First-principles data

r2SCAN+U run on triclinic CdFe(CO3)2 [P-1] finished: total magnetic moment per atom = 0.00 μ_B/atom
r2SCAN run on orthorhombic MoPt2 [Immm] finished: total magnetic moment per atom = 0.00 μ_B/atom
r2SCAN+rVV10 run on cubic IrSeI [F-43m] finished: total magnetic moment per atom = 0.00 μ_B/atom
r2SCAN run on ZrMoC2 [P63/mmc] finished: total magnetic moment per atom = 0.00 μ_B/atom